DFT results

Compound; System; Method; Remark; Result
monoclinic HfO2; complex of a fluorine substitutional on oxygen and an yttrium substitutional on hafnium (FO–YHf), charge +1, spin 1/2, on the O site with 3 Hf at a mean 2.08 Å, about C1 symmetry, nucleus: O with 3 Hf at 2.06 to 2.17 Å, 2.51 Å from the atom with the most spin; DD-PBE0 on HSE06 geometries; -; "isotropic ¹⁷O hyperfine coupling a -28.3 MHz; axial ¹⁷O hyperfine coupling b (A∥ = a + 2b) -30.7 MHz; quadrupole coupling eQVzz/h of ¹⁷O -3.03 MHz; net spin on the atom (in its Voronoi cell) 0.187 electrons"
SiH2I2 adsorbed on Ni-terminated δ-Ni2Si(100) (axes b < a < c) precovered with 22.9 Ni per nm²; 1.05 nm² cell; rev-vdW-DF2; "this method missed its lab check on clean surfaces; it may split as it lands; an adsorbate has partly split; an adsorbed state may be short-lived; it binds differently on the clean surface"; change in adsorption energy from the clean surface (positive if weaker) 1.03 eV
a free-standing (011) film of 8 cation layers cut from non-polar orthorhombic (Pbcn) Hf0.5Zr0.5O2; indexed on a 4.9 × 5.7 × 5.2 Å cell, Hf and Zr in alternate planes, with 3 H2O taken up on each face per 38 Å² cell; r²SCAN+rVV10; not checked against measurements; "energy relative to the bulk monoclinic (P21/c) phase and free H2O at 0 K 95.2 meV per cation; energy of the crystal that it was cut from relative to the bulk monoclinic (P21/c) phase 131.9 meV per cation"
elementary step Si3H8* + Br* → SiH3SiH2SiH2* + HBr* on HfSi(210) with Si termination (b < c < a setting); -; harmonic transition-state theory on rev-vdW-DF2; "this method missed its lab check on barriers; an adsorbate has partly split; close to its periodic image, so may depend on the cell's size; a much lower path may exist; the path's real top is probably higher; only an estimate, as no saddle converged"; "log10 of the forward rate constant in s⁻¹ (200 °C, per site at unit coverages) -13.2; log10 of the forward rate constant in s⁻¹ (300 °C, per site at unit coverages) -8.3; log10 of the forward rate constant in s⁻¹ (400 °C, per site at unit coverages) -4.9; log10 of the backward rate constant in s⁻¹ (300 °C, per site at unit coverages) 2.2"
h-BN; beryllium substitutional on boron (BeB), net spin 1 μB at charge 0 and 0 μB at charge -1; DD-r²SCAN; -; "mass-weighted displacement ΔQ between the charge states (0/-1) 0.43 amu^½ Å; largest displacement of an atom between the charge states (0/-1) 0.06 Å"
single interstitial Pt atom in a-HfO2; charge 0, mean over cells; r2SCAN; a learned potential made the glass; "Bader charge of Pt (at the start of migration) -0.07 e; net spin moment (at the start of migration) 0.0 μB; distance from Pt to its nearest atom (at the start of migration) 2.02 Å; strain energy of the glass (at the start of migration) 1.23 eV"
exchange reaction MoO2Br2(g) + GeH4(g) → MoH(O)2Br(g) + GeH3Br(g); -; r²SCAN-D4//ωB97X-D3(BJ); not checked against measurements; activation enthalpy at 298 K (from separated reactants, singlet path) 119.9 kJ/mol
reaction NiCp(NO)(g) + 1/3 Si3H8(g) → NiSi(s) + 2/3 CpH(g) + 1/6 CH2CHCCH(g) + CO(g) + NH3(g); -; ωB97M-V with measured sublimation enthalpies and rev-vdW-DF2's formation energy of the solid; this method missed its lab check; reaction enthalpy at 298 K -4.41 eV